Computed values

bare Cu(111), O atom (in MoO2; bonded to Mo, and to Cu of the surface) of the adsorbed product of the step MoO2Cl* → MoO2* + Cl* (earlier: MoO2Cl2 dissociates at its bond to Cl), coverage 1.14 per nm² by r2SCAN+rVV10 (remark: the product may have lower forms) => r(O-Mo) 1.77 Å, distance from adsorbate O to the bonded surface Cu atom 2.03 Å, height z (z = 0 at the top heavy atom of the adsorbate-free surface) 2.1 Å
bare Ru(0001) surface, O atom (in Cl2MoO; bonded to Mo, and to Ru of the surface) of the adsorbed product of the step MoO2Cl2 → MoOCl2* + O*, adsorbed at an areal density of 0.99/nm² by r2SCAN+rVV10 (remark: the product may have lower forms) => r(O-Mo) 1.76 Å, distance from adsorbate O to the bonded surface Ru atom 2.10 Å, height z (z = 0 at the top heavy atom of the adsorbate-free surface) 2.1 Å
hydroxyl-covered wurtzite-type ZnO(0001) bearing 5.6 bridge-bonded OH groups per square nanometer, O atom (in ClMoO2; bonded to Mo) of the adsorbed product of the step O-H* + MoO2Cl2 → O-MoO2Cl* + HCl, adsorbed at an areal density of 0.92/nm² by r2SCAN+rVV10 (remark: the slab has an unscreened polarization field; the product may have lower forms) => r(O-Mo) 1.69 Å, height z (z = 0 at the top heavy atom of the adsorbate-free surface) 3.0 Å
bare amorphous InGaZnO4, O atom (in ClMoO2; bonded to Mo) of reacted MoO2Cl2 (split into ClMoO2 (on Ga and O) and Cl (on Zn)), coverage 0.86 per nm² by r2SCAN+rVV10 (remark: one small patch, and a learned potential made the glass; other products may be lower) => r(O-Mo) 1.67 Å, height z (z = 0 at the top heavy atom of the adsorbate-free surface) 2.3 Å